## amorphous SiO₂ surface model (OH coverage = 4.1 nm⁻²), band of the antisymmetric C-H stretch of CH3 bonded to N (mixed with the antisymmetric C-H stretch of CH3 bonded to Si; the higher in wavenumber of 2 such; 2 modes per cell) at the reacting site after the step O-H* + SiMe3(NMe2) → O-SiMe2(NMe2)* + CH4, simulation cell of 1.5 nm²
PBEsol results
remark: not checked against measurements; one small patch, and a learned potential made the glass; the product may have lower forms; rough, from few k-points
infrared band strength per cell, summed over the two in-plane axes: 17 km/mol

## otherwise H-covered Si(110), band of the antisymmetric deformation of SiH3 bonded to Ge (4 modes per cell) at the reacting site after the step Si2H6(g) → SiH3* + SiH3* (at two bonded surface atoms (bare Ge and bare Ge)), 1.3 nm² cell
PBEsol results
remark: not checked against measurements; the product may have lower forms
IR band intensity per simulation cell (electric field along the surface normal): 4.9 km/mol